Calculated properties

r2SCAN+rVV10 predicts that lutetium-doped Hf$_{0.5}$Zr$_{0.5}$O$_2$ in the polar Pca2_1 phase, Lu on 6.25% of cation sites with compensating V_O on 1.56% of O sites (Hf$_{15}$Zr$_{15}$Lu$_2$O$_{63}$ SQS (one configuration), (111) film, in-plane strain -2% biaxial, single domain, long axis labelled 1, polarization axis labelled 3 with its sense taken from the fluorite parent) (remark: not checked against measurements) has an e$_{33}$ of -1.73 C m⁻², an e$_{31}$ of -0.83 C m⁻², an e$_{32}$ of -1.62 C m⁻², an e$_{15}$ of -0.08 C m⁻² and an e$_{24}$ of 0.72 C m⁻².
HSE06 on r2SCAN geometries predicts that an O atom (neighbours In at 2.10 Å (which has 4 O), In at 2.12 Å (5 O), In at 2.21 Å (5 O); 2.67 Å from the defect) at an O vacancy holding one H (charge +1; as H on metal; the missing O was bonded to 3 In; nearest metals In at 2.2 Å, In at 2.2 Å, In at 2.3 Å, In at 3.8 Å and In at 3.8 Å) in am-In$_2$O$_3$ (remark: such values missed their lab check; a learned potential made the glass) has a ¹⁷O quadrupole coupling C_Q (eQV_zz/h) of 5.45 MHz and an EFG asymmetry parameter η of 0.27.
r2SCAN meta-GGA predicts that an O atom (bonded to 1 In, 1 Ga and 1 Zn; 2.90 Å from the defect) at an O vacancy holding one H (charge +1; as H on metal; the missing O was bonded to 2 In, 1 Ga and 1 Zn; nearest metals Ga at 2.0 Å, In at 2.0 Å, In at 2.5 Å, Zn at 2.8 Å and Zn at 3.5 Å) in low-density amorphous structure of InGaZnO$_4$ at 4.75 grams per cubic centimetre (remark: not checked against measurements; a learned potential made the glass; without the cell's charged background, about 0.2 eV higher per unit of positive charge; with the core hole its sign may differ) has a ΔE$_B$(O 1s, initial state) with respect to the pristine-film O average of 0.36 eV and an initial-state O 1s core-level binding energy shift relative to the same atom in the defect-free structure of 0.15 eV.
r2SCAN+rVV10 gives TiO$_2$ in the α-PbO$_2$ structure with 2 Ti replaced by Dy and 1 oxygen vacancy in a cell of 8 formula units (lowest-energy configuration found, zero stress, space group P1) (remark: not checked against measurements; the α-PbO2-type cell is probably only metastable; the α-PbO2-type cell is partly reconstructed; the α-PbO2-type cell's phonons weren't tested) an average Ti–ligand bond length of 1.919 Å, an effective coordination number (ECoN) of Ti of 5.1, an average Dy–ligand bond length of 2.299 Å and an effective coordination number (ECoN) of Dy of 6.8.